[DFT-r2SCAN] amorphous Si42Mg32Ta26 oxide (remark: a learned potential made the glass): calculated gap with tail states = 3.971 eV
[DFT-r2SCAN] amorphous Y43Si38Al19 oxynitride with 10% N (remark: a learned potential made the glass): calculated gap with tail states = 4.110 eV